| Formula | Space group | Functional | Lattice parameter a [Å] | c lattice constant [Å] |
|---|---|---|---|---|
| ordered Hf0.5Ti1.5CN | P4/mmm | r²SCAN | 4.389 | 4.348 |